Calculated properties

CCSD(T)//ωB97X-D3(BJ) predicts that gaseous SiHBr2 (name: dibromosilyl radical) has an adiabatic ionization energy of 7.61 eV. r²SCAN+rVV10 gives a surface Ru atom (bonded to 6 Al and 4 Ru, and to C of the adsorbate; 0.1 Å above the adsorbate-free surface's top heavy atom; one of 2 alike) beside reacted HfCp(NMe2)3 (split into C11H22HfN3 (on Al and Ru) and H (on Ru)) on bare RuAl(110) (coverage 1.00 per nm²) (remark: other products may be lower) a shortest bond length Ru-Al of 2.55 Å, a longest bond length Ru-Al of 2.64 Å, a shortest bond length Ru-Ru of 2.94 Å, a longest bond length Ru-Ru of 3.08 Å and a bond length Ru-C (to the adsorbate) of 2.38 Å. r²SCAN with HSE06 band edges predicts that a platinum interstitial defect in C (carbon) in Fd-3m, cubic (remark: a lower state may be missing; spin-orbit coupling matters here, and is left out; less sure for a partly filled d or f shell; an unsure finite-size correction; the host's gap may be too narrow; not converged with the cell's size) has a transition level above valence band (+2/+1) of 0.65 eV and a transition level below conduction band (+2/+1) of 4.65 eV. optB88-vdW//rev-vdW-DF2 gives Me-amd adsorbed on Al-terminated θ-CuAl2(001) precovered with 8.2 N per nm² (1.46 nm² cell, Me-amd: N,N'-dimethylacetamidinate) (remark: the same calculation in rev-vdW-DF2 missed its lab check on clean surfaces; the surface itself rearranges; the search may have missed a lower arrangement of the layer; may include a further rebuilding of the surface) a formation energy (against CH4(g), NH3(g) and H2(g)) of 2.22 eV and a change in adsorption energy from the clean surface (positive if weaker) of 0.03 eV. binary-encounter-Bethe (BEB) theory on Hartree-Fock orbitals with an ωB97M-V threshold predicts that gaseous TiCl (name: titanium monochloride) (remark: not checked against measurements; Hartree-Fock's electronic state may differ from DFT's) has a peak total electron-impact ionization cross section of 7.60 Å² and an electron energy at the peak of the ionization cross section of 62 eV. DFT-r2SCAN predicts that a Zn atom (bonded to 5 O; 3.62 Å from the defect) at an O vacancy holding one H (charge -1; as H on metal; the missing O was bonded to 4 Zn; nearest metals Zn at 1.7 Å, Zn at 2.1 Å, Zn at 2.2 Å, Zn at 2.7 Å and Ga at 3.1 Å) in amorphous oxide of Ga and Zn in the atomic ratio 1:5 (remark: not checked against measurements; a learned potential made the glass; it may ionize in a larger cell; metals trap two of the electrons, and in HSE06 such forms are almost never as stable as charge +1; without the cell's charged background, about 0.2 eV higher per unit of positive charge; with the core hole its sign may differ) has an initial-state Zn 1s binding-energy shift (relative to its element's mean in the defect-free film) of -0.18 eV and an initial-state Zn 1s binding-energy shift (relative to the same atom without the defect) of -0.05 eV. DFT-r2SCAN predicts that an O atom (bonded to 1 In and 3 Zn; 3.52 Å from the defect) at an O vacancy holding one H (charge -1; as H on metal; the missing O was bonded to 1 In and 3 Zn; nearest metals In at 1.4 Å, Zn at 1.8 Å, Zn at 2.1 Å, Zn at 2.7 Å and Zn at 3.3 Å) in amorphous oxide of In and Zn in the atomic ratio 1:3 (remark: such values missed their lab check; a learned potential made the glass; it may ionize in a larger cell; metals trap two of the electrons, and in HSE06 such forms are almost never as stable as charge +1; the sign means little, as η is near 1) has a quadrupole coupling C_Q of ¹⁷O of -2.29 MHz and a field-gradient asymmetry η of 0.96. optB88-vdW//r²SCAN+rVV10 gives the reaction O-H* + Si2H6 → O-SiH3* + SiH4 on amorphous Si2N2O substrate exposing 1.7 NH2, 3.4 OH and 3.4 NH sites per square nanometer (1.18 nm² surface unit cell) (remark: r2SCAN+rVV10 missed its lab check on barriers; its edge-sharing tetrahedra may be unusually reactive; one patch of a glass that a learned potential made; the slab has a lower form) an activation barrier (from the adsorbed state) of 1.69 eV and a transition-state energy (relative to the separated reactants) of 1.12 eV.